{"compound": "K3TeO4F", "space_group": "P-43m", "method": "DFT-r2SCAN", "magnetic moment per atom [μ_B/atom]": 0.00}
{"compound": "AlRhO3", "space_group": "P63/mmc", "method": "DFT-r2SCAN", "heat of formation [eV atom⁻¹]": -2.08}
{"compound": "hexagonal Bi5CsPd4", "space_group": "P-6m2, hexagonal", "method": "r2SCAN+rVV10", "ω_p (maximum over directions) [eV]": 4.47, "difference between the maximum and minimum plasma frequencies [eV]": 3.11}
{"compound": "ScOCl", "space_group": "Pmmn", "method": "r2SCAN+D4, averaged at 300 K", "mean hole effective mass m_h* [m_0]": 2.12}